How well do first-principles methods describe niter (KNO3)?

### Formation energy
| source | value | notes |
|---|---|---|
| measured | -493 kJ/mol, or -1.02 eV/atom | formation enthalpy, 298 K |
| measured | -117.76 kcal/mol, or -1.0213 eV/atom | formation enthalpy, niter, 298 K |
| r2SCAN+D4 | -1.088 eV/atom | calculated |
| revPBE | -0.894 eV/atom | calculated |
| r2SCAN0 | -1.013 eV/atom | calculated |
| DFT (r2SCAN) | -1.059 eV/atom | calculated |
| HSEsol | -1.063 eV/atom | calculated |
| DFT (PBEsol) | -1.108 eV/atom | calculated |
| hybrid DFT (HSE06) | -0.983 eV/atom | calculated |
| r2SCAN+rVV10 | -1.109 eV/atom | calculated |
| PBE0 | -0.985 eV/atom | calculated |
| r2SCANh | -1.039 eV/atom | calculated |
| DFT (PBE) | -1.009 eV/atom | calculated |
| HSE06+D3 | -1.056 eV/atom | calculated |
| PBE+D3 | -1.077 eV/atom | calculated |
| DFT (LDA) | -1.337 eV/atom | calculated |

### Cohesive energy
| source | value | notes |
|---|---|---|
| measured | 1804.1 kJ/mol, or 3.7396 eV per atom | enthalpy of atomisation at 298 K |
| DFT (PBE) | 4.1 eV/atom | calculated |
| DFT (r2SCAN) | 3.89 eV/atom | calculated |
| r2SCAN+rVV10 | 3.96 eV/atom | calculated |

### Poisson's ratio
| source | value | notes |
|---|---|---|
| measured | 0.32 | - |
| DFT (r2SCAN) | 0.3 | calculated |

### Young's modulus
| source | value | notes |
|---|---|---|
| measured | 18.9 GPa | - |
| r2SCAN+rVV10 | 27 GPa | calculated |
| DFT (r2SCAN) | 23.7 GPa | calculated |

### Shear modulus
| source | value | notes |
|---|---|---|
| measured | 7.17 GPa | - |
| r2SCAN+rVV10 | 10 GPa | calculated |
| DFT (r2SCAN) | 9 GPa | calculated |